DFT results

harmonic transition-state theory on rev-vdW-DF2 run on reaction Al(CH3)* + H* → Al* + CH4* on Al-terminated γ-TiAl(110) (remark: this method missed its lab check on barriers) finished: common logarithm of the rate constant of the forward reaction in s⁻¹ per site, at 200 °C and unit coverages = -11.0, common logarithm of the rate constant of the forward reaction in s⁻¹ per site, at 300 °C and unit coverages = -6.9, common logarithm of the rate constant of the forward reaction in s⁻¹ per site, at 400 °C and unit coverages = -3.9, log10 of the backward rate constant in site⁻¹ s⁻¹ at 300 °C and unit coverages = 0.2
HSE06-D3(BJ)//r2SCAN+rVV10 run on hydroxylated ZnO (wurtzite) (0001), 5.6 bridging OH/nm^2, reaction O-H* + O-GaMe2* → (O)2GaMe* + CH4 (later ligand exchange; following O-H* + GaMe3 → O-GaMe2* + CH4; the grafted Ga is bonded to one O and one OH of the surface), lateral cell area of 1.08 nm² (remark: r2SCAN+rVV10 missed its lab check on barriers; may be largely strain; the polar slab has an unscreened field) finished: Ea (relative to an intermediate) = 1.18 eV, reverse reaction barrier measured from an intermediate = 0.92 eV
HISS run on monoclinic HfO2 [P21/c], Cd on Hf's site, net spin 1 μB at charge -1 and 0 μB at charge -2 (remark: one charge is never the lowest (negative U); such barriers missed their lab check, and real ones can be far lower) finished: height of the crossing point above the initial-state minimum in the configuration coordinate diagram, electron capture at q = -1 = 2.06 eV
RPBE run on WSi₂ (tungsten disilicide) [I4/mmm], C11b structure, uniaxial tension along [101], all other stress components relaxed (remark: not checked against measurements; in r2SCAN an instability sets in before the peak) finished: engineering strain at the peak of the tensile stress–strain curve = 15 %
r2SCAN+rVV10 run on bare Ru(0001) surface, reaction Ru(tmm)(CO)3 → C7H5O3Ru* + H* (by C-H scission; Ru(tmm)(CO)3 = tricarbonyl(trimethylenemethane)ruthenium) at a full inhibitor layer of benzaldehyde (bound by benzaldehyde → C7H5O* + ½ H2; 2.5 per nm²), less one molecule per cell,, slab cell with a surface area of 1.57 nm² finished: transition-state C–H distance (reacting atoms) = 1.51 Å, transition-state H–Ru distance (reacting atoms) = 1.67 Å, transition-state C–Ru distance (reacting atoms) = 2.21 Å
r2SCAN + T-matrix and Boltzmann transport run on MgO (magnesia), As incorporated on the O sublattice (As_O), charge state q = 0, spin S = 1/2, defect density 1×10²⁰ cm⁻³ (remark: this method missed its lab check; leaves out scattering by the defect's spin or reorientation) finished: drop in κ_lat at room temperature = 39 %, 1/κ_defective − 1/κ_pristine at room temperature = 12 m K/kW
optB88-vdW//rev-vdW-DF2 run on surface reaction CCN_ads → C2_ads + N_ads on CoSi(100), Co/Si termination (remark: the same calculation in rev-vdW-DF2 missed its lab check) finished: activation energy from the adsorbed reactant = 1.47 eV
DFT-r2SCAN run on reduced-density amorphous InGaZnO₄ (ρ = 5.24 g cm⁻³), O atom (bonded to 4 Zn; 3.85 Å from the defect) at interstitial H (charge +1; as a hydroxyl; nearest metals Ga at 2.4 Å, Zn at 2.5 Å, In at 2.9 Å, Zn at 2.9 Å and Zn at 3.0 Å) (remark: not checked against measurements; a learned potential made the glass; includes a lasting rearrangement of the glass; without the cell's charged background, about 0.2 eV higher per unit of positive charge; with the core hole its sign may differ) finished: initial-state O 1s core-level binding energy shift relative to the O average in the defect-free film = 0.30 eV, initial-state contribution to the O 1s binding energy shift, referenced to the same atom with no defect present = 0.00 eV
HSE06 on r2SCAN geometries run on amorphous In-Ga-Zn oxide (In:Ga:Zn = 3:1:1), Ga atom (bonded to 4 O; 2.47 Å from the defect) at interstitial H (charge -1; as a hydroxyl; nearest metals Zn at 2.3 Å, Zn at 2.4 Å, Ga at 2.5 Å, Ga at 2.6 Å and In at 2.6 Å) (remark: such values missed their lab check; a learned potential made the glass; it may ionize in a larger cell; metals trap two of the electrons, and in HSE06 such forms are almost never as stable as charge +1) finished: ⁷¹Ga quadrupolar coupling constant C_Q = -19.6 MHz
r2SCAN on HSE06 geometries run on β-gallia, N–vacancy complex (N_O–V_O), charge +2, spin 1/2, on the O site with 4 Ga at a mean 2.01 Å and the O site with 3 Ga at a mean 1.87 Å, about C1 symmetry, nucleus: O with 3 Ga at 1.82 to 1.99 Å, 2.57 Å from the atom with the most spin finished: ¹⁷O nuclear quadrupole coupling e²Qq/h = 4.05 MHz, Voronoi spin population of the atom = 0.068 electrons
HSE06 on r2SCAN geometries run on amorphous gallium-zinc oxide (5:1 Ga:Zn), O atom (bonded to 3 Ga; 3.45 Å from the defect) at interstitial H (charge -1; as a hydroxyl; nearest metals Ga at 2.6 Å, Zn at 2.7 Å, Ga at 3.1 Å, Ga at 3.2 Å and Ga at 3.3 Å) (remark: such values missed their lab check; a learned potential made the glass; metals trap two of the electrons, and in HSE06 such forms are almost never as stable as charge +1; includes a lasting rearrangement of the glass) finished: C_Q(¹⁷O) = 5.79 MHz
RPBE run on Ga dangling bond back-bonded to three N atoms near the interface of SiO₂ on the polar faces of GaN, 0.7 Å into the GaN from interface 1, the Ga face, (0001), of GaN against SiO2, total charge 0, reaction: Ga• + H2O → Ga-OH + H (remark: one path at one site in one model; the released atom ends up bonded, not free; not checked against measurements) finished: energy change from the isolated neutral dangling bond and gaseous H₂O to the initial state = -0.53 eV
scalar-relativistic r2SCAN run on single gas-phase pair of neutral Be and Bi atoms, most stable electronic state found within the spin-unrestricted approach finished: expectation value of the S² operator with the atoms 1 Å apart = 0.77, expectation value of the S² operator with the atoms 1.1 Å apart = 0.77, expectation value of the S² operator with the atoms 1.2 Å apart = 0.77, expectation value of the S² operator with the atoms 1.3 Å apart = 0.77, expectation value of the S² operator with the atoms 1.4 Å apart = 0.77, expectation value of the S² operator with the atoms 1.5 Å apart = 0.76
r2SCAN-D4//ωB97X-D3(BJ) run on gas-phase ion-pair formation e⁻ + GaMe2(OSiMe3) → GaMe2⁺ + OSiMe3⁻ + e⁻ (remark: not checked against measurements) finished: reaction threshold energy from thermochemistry at 0 K = 7.88 eV
unimolecular rate theory on ωB97M(2)//PBE0-D3(BJ) run on gaseous HfF4, 10 Pa in N₂ carrier gas at 100 Pa (remark: the same calculation in ωB97M-V missed its lab check on main-group rates; faster routes may be missing) finished: log10(k_max / s⁻¹) for total one-step unimolecular decomposition at 100 °C, with k_max an upper bound = -76.3, log10(k_max / s⁻¹) for total one-step unimolecular decomposition at 200 °C, with k_max an upper bound = -55.4, log10(k_max / s⁻¹) for total one-step unimolecular decomposition at 300 °C, with k_max an upper bound = -42.7, log10(k_max / s⁻¹) for total one-step unimolecular decomposition at 400 °C, with k_max an upper bound = -33.9
r2SCAN with half a core hole run on amorphous indium gallium zinc oxide with an atomic ratio of In:Ga:Zn = 2:1:1, mean spectrum of 32 random O atoms, defect-free, 1 eV broadening, energy axis calibrated against the measured ZnO peak (remark: not checked against measurements; a learned potential made the glass) finished: O K-edge σ_abs at peak 1 of 2 = 0.86 Mb, O K-edge XAS peak cross-section (peak 2 of 2) = 0.88 Mb
transition-state theory on optB88-vdW//r2SCAN+rVV10 run on bare Cu(111) surface, reaction HfCl4 → HfCl3* + Cl* at a full inhibitor layer of pivalic acid (bound by tBuCOOH → C5H9O2* + ½ H2; 3.4 per nm²), 10 Pa gas pressure, 1.48 nm² cell (remark: not checked against measurements; from a constrained structure, not a true saddle; the inhibitors move aside, over an unknown barrier; the top may be a constrained point on the way into the layer; with estimated vibrations) finished: Arrhenius activation energy Ea with the adsorbed state as initial state, T = 250 °C = 1.27 eV, log10(k/s⁻¹) from the adsorbed state at 250 °C = -0.2, log10(k_−1/s⁻¹) for the reverse step at 250 °C = -6.6, log10 γ (γ = reaction probability per collision) at 250 °C = -13.3
DFT-r2SCAN run on polar orthorhombic (Pca21) HfO2 with Mn on 6.25% of the cation sites and compensating vacancies on 3.12% of the O sites, stress-free, one quasi-random Hf30Mn2O62 cell, uniform polarization reversal with the polar and spacer layers swapping roles (remark: the same calculation in r2SCAN+rVV10 missed its lab check; real films switch at far lower fields) finished: intrinsic coercive field for forward switching, from the steepest slope of the energy path = 14.4 MV/cm, theoretical intrinsic coercivity from the steepest slope of the polarization-reversal path, backward = 9.4 MV/cm
HSE06 ΔSCF on r2SCAN+rVV10 geometries run on Si(100)-2×1 surface saturated with H–Si–Si–OH dimers, all oriented the same way within a row, O atom (in C5H2F6O2; bonded to H and C; accepting an H bond from O, donating an H bond to O) of reacted hexafluoroacetylacetone (enol) (inserted into a surface Si-Si bond), adsorbed at a surface density of 0.85 × 10¹⁴ per cm² (remark: not checked against measurements; other products may be lower) finished: core-level O 1s binding-energy shift (relative to O bonded to H and C in gaseous Hhfac) = -2.16 eV
r2SCAN+rVV10 run on hydroxylated (101) face of α-cristobalite (SiO₂) bearing 4.9 Q³ silanols per nm², etch step (*O)Si(CH3)3 + HF(g) → *OH + SiF(CH3)3(g) (HF breaking the last Si-O back bond), 1.63 nm² slab model finished: equilibrium length of the product's new O-H bond = 0.97 Å
PBEsol + dilute-defect thermodynamics run on Pt₂Al₃ [P-3m1], Al-rich by 0.2 at.% (remark: the same calculation in r2SCAN missed its lab check on diffusion in compounds; a lower path may exist) finished: Q_eff ⊥ c (300 °C, Al antisite-vacancy pair, formation + migration) = 2.61 eV, effective activation energy for divacancy-mediated diffusion in the basal plane at 300 °C (formation + migration) = 4.08 eV
LAK on r2SCAN geometries run on amorphous In-Ga-Zn oxide (In:Ga:Zn = 3:2:1), In atom (with a share of the trapped electrons; neighbours O at 2.08, 2.20 and 2.32 Å; nearest metal In at 3.14 Å; 1.65 Å from the defect) at an O vacancy (charge 0; the missing O was bonded to 2 In and 1 Ga; nearest metals In at 1.7 Å, In at 1.8 Å, Ga at 2.4 Å, In at 3.0 Å and Ga at 3.4 Å) (remark: such values missed their lab check, which had only other elements; a learned potential made the glass) finished: indium-115 quadrupolar coupling C_Q = -350 MHz, EFG asymmetry parameter η = 0.85
LDA on rescaled PBEsol geometries run on TiN (titanium mononitride) [Fm-3m], open step edge running parallel to [11-2] on N-terminated (111) terraces, unreconstructed, one layer high, from the vicinal (153) surface with terraces 4.5 Å wide, second lowest-energy edge termination in PBEsol at midway chemical potentials, whose least coordinated atom is N with 2 neighbours, stoichiometric (remark: the same calculation in r2SCAN+rVV10 missed its lab check; may include a rearrangement that the flat terrace's cell can't make; the unreconstructed terrace may be unstable against steps) finished: step formation energy E_step per unit cell along the step = 988 meV, E_step per unit length = 192.9 meV/Å
r2SCAN+rVV10 run on H2S adsorbed on bare WC(0001), ending in W, coverage 1.14 per nm², intact (remark: at best metastable, as a reacted form is lower in r2SCAN+rVV10) finished: shortest bond from adsorbate S to surface W = 2.44 Å, largest Δd(S-H) on adsorption = 0.036 Å
rev-vdW-DF2 run on Pd(100) with one top-layer Pd atom replaced by Cu finished: vertical position of Cu above the clean surface's outermost atoms = -0.13 Å, Cu off-centering distance = 0.13 Å, distance from the copper atom to its nearest palladium neighbor = 2.64 Å, QTAIM charge of Cu = 0.22 e, maximal displacement magnitude among host atoms = 0.02 Å
optB88-vdW//r2SCAN+rVV10 run on amorphous MoO3 with 4.1 OH per nm² (a model of molybdenum's native oxide), reaction O-H* + Hf(NMe2)4 → O-Hf(NMe2)3* + HNMe2 (Hf(NMe2)4 = tetrakis(dimethylamido)hafnium) at a full inhibitor layer of butanethiol (bound by BuSH + OH* → C4H9S* + H2O; 4.1 per nm²), less one molecule per cell,, 1.46 nm² cell (remark: not checked against measurements; one patch of a glass that a learned potential made) finished: reaction energy from the separated reactants to the adsorbed products = -2.70 eV, overall reaction energy, separated reactants to separated products = -1.41 eV
r2SCAN+rVV10//rev-vdW-DF2 run on MoOCl2 adsorbed on Mo/Si-terminated tetragonal MoSi2(110) (remark: the same calculation in rev-vdW-DF2 missed its lab check on binding energies) finished: harmonic free energy of adsorption at 10 Pa and 200 °C = -3.02 eV, harmonic free energy of adsorption at 10 Pa and 300 °C = -2.70 eV, harmonic free energy of adsorption at 10 Pa and 400 °C = -2.39 eV
DFT (LDA) run on La,Si-codoped t-ZrO₂ (P42/nmc) with 6.25% La and 3.12% Si on the cation sublattice and 1.56% of O sites vacant for charge compensation, relaxed lattice parameters and positions (zero stress), one Zr₂₉La₂SiO₆₃ SQS, no configurational averaging (remark: not checked against measurements) finished: mean electronic dielectric constant = 5.45
LAK on r2SCAN geometries run on amorphous In-Ga-Zn oxide (In:Ga:Zn = 2:2:1), Zn atom (bonded to 4 O; 2.50 Å from the defect) at interstitial H (charge -1; as a hydroxyl; nearest metals Zn at 2.5 Å, In at 2.7 Å, Zn at 2.7 Å, In at 3.0 Å and Ga at 3.1 Å) (remark: such values missed their lab check; a learned potential made the glass; metals trap two of the electrons, and in HSE06 such forms are almost never as stable as charge +1) finished: C_Q (e²qQ/h) of ⁶⁷Zn = -13.4 MHz
LAK run on B2 ScAg [Pm-3m], r2SCAN structure finished: specific Sharvin conductance, (001) plane = 0.702 ×10¹⁵ S/m², specific Sharvin conductance, (110) plane = 0.797 ×10¹⁵ S/m², specific Sharvin conductance, (111) plane = 0.845 ×10¹⁵ S/m²
r2SCAN+rVV10 run on perovskite CaTiO3, (111) film clamped to the lattice of SrRuO3, space group Pc, pseudocubic axes a ≤ b ≤ c (remark: not checked against measurements) finished: mean polar displacement Δ_Ti along a = 0.049 Å, average polar shift of Ti in the b direction = 0.049 Å, mean polar off-centring of titanium along the c axis = 0.094 Å
rev-vdW-DF2 run on reaction Ni(iPr-amd)* + H* → Ni* + HiPr-amd* on Al/Ni-terminated NiAl(110), HiPr-amd: N,N'-diisopropylacetamidine, iPr-amd: N,N'-diisopropylacetamidinate (remark: this method missed its lab check; the saddle is only one stage's, and another may be higher; a much lower path may exist; DFT didn't follow the whole path) finished: E_act vs. separately adsorbed reactants = 1.47 eV